Formula  Space group  Case  Functional  Remark  Result
AlInAgMg  No. 8  -  MACE-MPA-0 (machine-learned potential)  -  lowest optical phonon at the zone centre (negative if imaginary) 84.69 cm⁻¹
InAl3Sb4  Pmm2  -0.8% uniaxial strain along [100]  DFT-r2SCAN  -  lowest optical phonon at the zone centre (negative if imaginary) 48.10 cm⁻¹; mean electronic relative permittivity 11.08; long-wavelength refractive index (mean over directions) 3.328
Zr2Pt2GeSn  R3m  on the lattice of Ti2Pt2GeSn  DFT-PBEsol  -  lowest optical phonon at the zone centre (negative if imaginary) 88.52 cm⁻¹; mean electronic relative permittivity 16.20; long-wavelength refractive index (mean over directions) 4.024
Mn2Sc3Mg  No. 123  -  DFT-HSE06  doubtful: it relaxed to a cell whose proportions differ from the given one's by over 8%  lowest optical phonon at the zone centre (negative if imaginary) 110.0 cm⁻¹
VBa2O4  No. 139  -  DFT-r2SCAN  -  lowest optical phonon at the zone centre (negative if imaginary) -104.5 cm⁻¹
Sn2PdLaSi  No. 107  -  DFT-r2SCAN  -  lowest optical phonon at the zone centre (negative if imaginary) 73.44 cm⁻¹
Nb2V3Al  R-3m  -2.4% biaxial strain in the (11-20) plane  PET-OMAD-S (machine-learned potential)  -  lowest optical phonon at the zone centre (negative if imaginary) 121.0 cm⁻¹
Hg3Cd4S6Se  No. 160  -  DFT-r2SCAN  -  lowest optical phonon at the zone centre (negative if imaginary) 14.85 cm⁻¹